Simulation summary

monoclinic ordered CdSe0.75Te0.25 (space group No. 8), As_Se defect (site 2 of 3), 1 of 12 replaced by SevenNet-0 (machine-learned potential) → substitution energy 1.24 eV
tetragonal Zn3P2S8 (space group No. 118), Al_Zn defect (site 2 of 2), 1 of 6 replaced by PBEsol → substitution energy 0.85 eV
trigonal Pd2Te2SeS (space group No. 156), I_Se defect (site 2 of 2), 1 of 6 replaced by r²SCAN+rVV10 → substitution energy 0.16 eV
monoclinic ordered Sn0.5Ge0.5Se2 (space group No. 10), P_Se defect (next to 2 Ge and 1 Sn), 1 of 16 replaced by r²SCAN+D3(BJ) → substitution energy 1.80 eV
Mo6InAs (space group Pm-3), Hg substituting for In, 1 in 4 by PET-OMAD-S (machine-learned potential) → substitution energy 0.51 eV
hexagonal TaWS4 (space group No. 187), P_S defect (next to 3 Ta), 1 of 16 replaced by PBE+D3(BJ) → substitution energy 2.20 eV
trigonal WMoSe2Te2 (space group No. 156), Bi_Se defect (next to 3 Mo), 1 of 8 replaced by LDA (remark: doubtful: it includes the strain energy of another functional's geometry) → substitution energy 1.95 eV
WAl4 (space group P1), Cd substituting for Al (site 7 of 7), 1 in 24 by PET-OMAD-S (machine-learned potential) → substitution energy 0.86 eV
Hf3Se5S, As_S defect in a sheet, 1 of 4 replaced by r²SCAN → substitution energy 2.75 eV
tetragonal HfZrSi2O8 (space group No. 119), Ge_Si defect (site 1 of 2), 1 of 6 replaced by SCAN (remark: doubtful: it includes the strain energy of another functional's geometry) → substitution energy 4.13 eV
GeSi2 (space group P3m1), Sb substituting for Ge (site 1 of 4), 1 in 12 by PBEsol (remark: doubtful: it includes the strain energy of another functional's geometry) → substitution energy 0.99 eV
Ti2SSe3 (space group P3m1), I substituting for Se (site 2 of 3), 1 in 12 by PET-MAD-S 1.6 (machine-learned potential) (remark: doubtful: it includes the strain energy of another functional's geometry) → substitution energy 0.29 eV